DFT results

formula; space group; theory; energy separation between the two highest valence bands [eV]
K₂CaThF₈; I-4m2, #119; r2SCAN meta-GGA; 0.02
KSm(SO₄)₂·H₂O; P2₁/c, #14; r2SCAN meta-GGA; 0.00
BiScV₂O₈; P-3m1, #164; r2SCAN meta-GGA; 0.63
pyrochlore Sn₂Nb₂O₇; -; r2SCAN meta-GGA; 0.00
Ca3SnTe4; P4/mmm; r2SCAN+rVV10; 1.49
dipotassium yttrium pentafluoride; Pnma, #62; r2SCAN meta-GGA; 0.00
Li₂CdCl₄; Imma, #74; r2SCAN meta-GGA; 0.04
KCaAs; P4/nmm, #129; r2SCAN+rVV10; 0.00
BiIrS; Pca2₁, #29; r2SCAN meta-GGA; 0.00
C₁₃H₁₄N₂O₂; P-1, #2; r2SCAN+rVV10; 0.07
SrCeV₂O₈; I-4m2, #119; r2SCAN meta-GGA; 0.04
RbSrScCl6; P-31c; r2SCAN+rVV10; 0.00